{"compound": "Sn₇Ge₃O₂₀", "space_group": "P2/c, monoclinic", "method": "r2SCAN meta-GGA", "theoretical density [g/cm³]": 6.87, "energy relative to competing phases [meV atom⁻¹]": 32, "atomization energy per atom [eV/atom]": 4.82}
{"compound": "Sc₂B₂Cl", "space_group": "P6₃/mmc, hexagonal", "method": "r2SCAN meta-GGA", "theoretical density [g/cm³]": 3.73, "energy relative to competing phases [meV atom⁻¹]": 50, "atomization energy per atom [eV/atom]": 5.56, "total DOS at the Fermi energy [per eV per atom]": 0.32}
{"compound": "zirconium diphosphide (ZrP₂)", "space_group": "P4/nmm, tetragonal", "method": "r2SCAN meta-GGA", "theoretical density [g/cm³]": 5.02, "energy relative to competing phases [meV atom⁻¹]": 39, "atomization energy per atom [eV/atom]": 5.20, "total DOS at the Fermi energy [per eV per atom]": 0.32, "experimental value": "ZrP2 (Pnma): density 5.098 g/cm³ (X-ray)"}
{"compound": "ScCo3C", "space_group": "Pm-3m", "method": "r2SCAN meta-GGA", "theoretical density [g/cm³]": 6.90, "energy relative to competing phases [meV atom⁻¹]": 84, "atomization energy per atom [eV/atom]": 5.34, "total DOS at the Fermi energy [per eV per atom]": 0.45}
{"compound": "Co₈AlTi₃TcSi₁₆O₅₁", "space_group": "P1, triclinic", "method": "r2SCAN+U+rVV10", "theoretical density [g/cm³]": 2.81, "energy relative to competing phases [meV atom⁻¹]": 94}
{"compound": "NaSrSn₃GeAs₄", "space_group": "R3m, rhombohedral", "method": "r2SCAN+rVV10", "theoretical density [g/cm³]": 5.47, "energy relative to competing phases [meV atom⁻¹]": 41, "atomization energy per atom [eV/atom]": 3.42, "total DOS at the Fermi energy [per eV per atom]": 0.15}
{"compound": "Ta2CSeS", "space_group": "P63mc", "method": "r2SCAN+rVV10", "theoretical density [g/cm³]": 9.82, "energy relative to competing phases [meV atom⁻¹]": 60, "atomization energy per atom [eV/atom]": 6.99, "total DOS at the Fermi energy [per eV per atom]": 0.13}
{"compound": "MgAl₂MoTe₂S₄", "space_group": "R3m, rhombohedral", "method": "r2SCAN+rVV10", "theoretical density [g/cm³]": 4.16, "energy relative to competing phases [meV atom⁻¹]": 37, "atomization energy per atom [eV/atom]": 4.29}
{"compound": "r-boron nitride", "method": "r2SCAN+D4", "theoretical density [g/cm³]": 2.32, "energy relative to competing phases [meV atom⁻¹]": -1227, "experimental value": "density 2.25 g/cm³ (rhombohedral)"}
{"compound": "tin(II) sulfide (SnS)", "space_group": "P2₁3, cubic", "method": "r2SCAN+rVV10", "theoretical density [g/cm³]": 4.71, "energy relative to competing phases [meV atom⁻¹]": 52, "atomization energy per atom [eV/atom]": 3.74, "experimental value": "SnS (Pnma): cohesive energy 682 kJ/mol (heats of formation); SnS (herzenbergite, Pnma): density 5.22 g/cm³"}
{"compound": "NaSr₅Mn₆O₁₈ (sodium strontium manganese oxide)", "space_group": "P6₃, hexagonal", "method": "r2SCAN meta-GGA", "theoretical density [g/cm³]": 5.19, "energy relative to competing phases [meV atom⁻¹]": 38, "atomization energy per atom [eV/atom]": 5.15, "total DOS at the Fermi energy [per eV per atom]": 0.44}
{"compound": "intermetallic YCoAl", "space_group": "Pnma, orthorhombic", "method": "r2SCAN meta-GGA", "theoretical density [g/cm³]": 5.26, "energy relative to competing phases [meV atom⁻¹]": 7, "atomization energy per atom [eV/atom]": 4.53, "total DOS at the Fermi energy [per eV per atom]": 0.69}
{"compound": "Ba₃HgNb₂O₉ (barium mercury niobium oxide)", "space_group": "P3̄m1, trigonal", "method": "r2SCAN meta-GGA", "theoretical density [g/cm³]": 7.00, "energy relative to competing phases [meV atom⁻¹]": 32, "atomization energy per atom [eV/atom]": 5.80}
{"compound": "MoO(AsO₄)", "space_group": "Pnma, orthorhombic", "method": "r2SCAN+U", "theoretical density [g/cm³]": 4.26, "energy relative to competing phases [meV atom⁻¹]": 11}
{"compound": "LiZnGa₃As₄ (lithium zinc gallium arsenide)", "space_group": "P4̄3m, cubic", "method": "r2SCAN+rVV10", "theoretical density [g/cm³]": 5.18, "atomization energy per atom [eV/atom]": 3.20}
{"compound": "Mg₃₅Se (magnesium selenide)", "space_group": "P6̄m2, hexagonal", "method": "r2SCAN meta-GGA", "theoretical density [g/cm³]": 1.92, "energy relative to competing phases [meV atom⁻¹]": 66, "atomization energy per atom [eV/atom]": 1.75, "total DOS at the Fermi energy [per eV per atom]": 0.40}
{"compound": "MgZn₃Se₄ (magnesium zinc selenide)", "space_group": "P4̄3m, cubic", "method": "r2SCAN+rVV10", "theoretical density [g/cm³]": 4.77, "energy relative to competing phases [meV atom⁻¹]": 18, "atomization energy per atom [eV/atom]": 3.17}
{"compound": "Zr3Si2C2", "space_group": "P-3m1", "method": "DFT (PBEsol)", "theoretical density [g/cm³]": 5.42, "energy relative to competing phases [meV atom⁻¹]": 189, "total DOS at the Fermi energy [per eV per atom]": 0.24}
{"compound": "Ti₇MoN₈ (titanium molybdenum nitride)", "space_group": "R3̄m, rhombohedral", "method": "r2SCAN meta-GGA", "theoretical density [g/cm³]": 5.91, "energy relative to competing phases [meV atom⁻¹]": 40, "atomization energy per atom [eV/atom]": 6.52, "total DOS at the Fermi energy [per eV per atom]": 0.42}
{"compound": "bismuth tetroxide (BiO₂)", "space_group": "P2/c, monoclinic", "method": "r2SCAN meta-GGA", "theoretical density [g/cm³]": 9.17, "energy relative to competing phases [meV atom⁻¹]": 31, "atomization energy per atom [eV/atom]": 3.72}
{"compound": "WTe (tungsten telluride)", "space_group": "P6₃/m, hexagonal", "method": "r2SCAN+rVV10", "theoretical density [g/cm³]": 9.48, "energy relative to competing phases [meV atom⁻¹]": 55, "atomization energy per atom [eV/atom]": 5.48, "total DOS at the Fermi energy [per eV per atom]": 0.55}
{"compound": "intermetallic LiTa₂Ru₃", "space_group": "P4/mmm, tetragonal", "method": "DFT (PBEsol)", "theoretical density [g/cm³]": 12.89, "energy relative to competing phases [meV atom⁻¹]": 14, "total DOS at the Fermi energy [per eV per atom]": 0.30}
{"compound": "MgZr₄N₅ (magnesium zirconium nitride)", "space_group": "I4/m, tetragonal", "method": "r2SCAN meta-GGA", "theoretical density [g/cm³]": 6.49, "energy relative to competing phases [meV atom⁻¹]": 13, "atomization energy per atom [eV/atom]": 6.67, "total DOS at the Fermi energy [per eV per atom]": 0.21}
{"compound": "HoErOs2B4", "space_group": "P21/m", "method": "r2SCAN+rVV10", "theoretical density [g/cm³]": 12.94, "energy relative to competing phases [meV atom⁻¹]": 0, "total DOS at the Fermi energy [per eV per atom]": 0.35}